Relaxed structures from a DFT study of the reaction HI* → H* + I* on Ir(111) precovered with 2.9 PF3 per nm²

They can include metastable forms and reference structures, such as a clean host or a free molecule. Learned potentials proposed many of the starting structures, and made any amorphous part.

A slab (F9Ir96P3), relaxed in rev-vdW-DF2 with the first 64 atoms held:
108
Lattice="10.9144 0 0 -5.4572 9.4522 0 0 0 27.5" pbc="T T F"
Ir 1.364 0.788 6
Ir 4.093 0.788 6
Ir 6.822 0.788 6
Ir 9.55 0.788 6
Ir 0 3.151 6
Ir 2.729 3.151 6
Ir 5.457 3.151 6
Ir 8.186 3.151 6
Ir -1.364 5.514 6
Ir 1.364 5.514 6
Ir 4.093 5.514 6
Ir 6.822 5.514 6
Ir -2.729 7.877 6
Ir 0 7.877 6
Ir 2.729 7.877 6
Ir 5.457 7.877 6
Ir 0 0 8.228
Ir 2.729 0 8.228
Ir 5.457 0 8.228
Ir 8.186 0 8.228
Ir -1.364 2.363 8.228
Ir 1.364 2.363 8.228
Ir 4.093 2.363 8.228
Ir 6.822 2.363 8.228
Ir -2.729 4.726 8.228
Ir 0 4.726 8.228
Ir 2.729 4.726 8.228
Ir 5.457 4.726 8.228
Ir -4.093 7.089 8.228
Ir -1.364 7.089 8.228
Ir 1.364 7.089 8.228
Ir 4.093 7.089 8.228
Ir 0 1.575 10.456
Ir 2.729 1.575 10.456
Ir 5.457 1.575 10.456
Ir 8.186 1.575 10.456
Ir -1.364 3.938 10.456
Ir 1.364 3.938 10.456
Ir 4.093 3.938 10.456
Ir 6.822 3.938 10.456
Ir -2.729 6.301 10.456
Ir 0 6.301 10.456
Ir 2.729 6.301 10.456
Ir 5.457 6.301 10.456
Ir -4.093 8.665 10.456
Ir -1.364 8.665 10.456
Ir 1.364 8.665 10.456
Ir 4.093 8.665 10.456
Ir 1.364 0.788 12.684
Ir 4.093 0.788 12.684
Ir 6.822 0.788 12.684
Ir 9.55 0.788 12.684
Ir 0 3.151 12.684
Ir 2.729 3.151 12.684
Ir 5.457 3.151 12.684
Ir 8.186 3.151 12.684
Ir -1.364 5.514 12.684
Ir 1.364 5.514 12.684
Ir 4.093 5.514 12.684
Ir 6.822 5.514 12.684
Ir -2.729 7.877 12.684
Ir 0 7.877 12.684
Ir 2.729 7.877 12.684
Ir 5.457 7.877 12.684
Ir -1.353 2.361 14.893
Ir 1.366 2.372 14.912
Ir 4.089 2.365 14.887
Ir 6.832 2.363 14.895
Ir -2.719 4.739 14.911
Ir 0.009 4.721 14.908
Ir 2.721 4.721 14.91
Ir 5.459 4.733 14.898
Ir -4.083 7.083 14.909
Ir -1.371 7.074 14.912
Ir 1.371 7.081 14.893
Ir 4.099 7.097 14.915
Ir -2.733 9.447 14.898
Ir 0.005 9.444 14.896
Ir 2.745 9.442 14.908
Ir 5.453 9.442 14.915
Ir 0.005 1.571 17.066
Ir 2.758 1.555 17.072
Ir 5.465 1.573 17.078
Ir 8.183 1.589 17.067
Ir -1.36 3.908 17.068
Ir 4.127 3.924 17.068
Ir 6.822 3.915 17.069
Ir 0.024 6.314 17.07
Ir 2.73 6.297 17.066
Ir 5.457 6.271 17.069
Ir -4.064 8.677 17.071
Ir -1.343 8.678 17.065
Ir 1.353 8.66 17.071
Ir 1.378 3.93 17.308
Ir -2.72 6.296 17.298
Ir 4.099 8.66 17.296
P 1.401 3.933 19.463
P -2.72 6.269 19.454
P 4.09 8.673 19.453
F 8.581 0.198 20.213
F 0.488 2.917 20.241
F 2.747 3.648 20.218
F -2.084 5.045 20.207
F 0.989 5.24 20.232
F 6.824 6.308 20.225
F -1.991 7.417 20.239
F 3.726 7.354 20.226
F 5.413 9.028 20.224
